Within r2SCAN+rVV10, Be2AsN3 (Cmc21) is found to have a volume of 8.5 Å³/atom.
Within r²SCAN, FrAu (Pm-3m) is found to have a volume of 41.0 Å³/atom.